Calculated properties

GaAl₂P₂As [I4̄m2, #119] was studied in PBEsol (remark: without LO-TO splitting), where its highest optical phonon frequency at Γ equals 437 cm⁻¹.
chalcopyrite NaPN₂ [I4̄2d, #122] was studied in PBEsol, where its compression modulus equals 134 GPa.
Within PBEsol, ScAlN₂ [P4̄m2, #115] is found to have a compression modulus of 169 GPa.
Within LDA, K₄Cl₃F [Pm3̄m, #221] (remark: doubtful: it includes the strain energy of another functional's geometry) is found to have a ΔE_mix vs. Fm3̄m KCl and Fm3̄m KF of 77.48 meV/atom.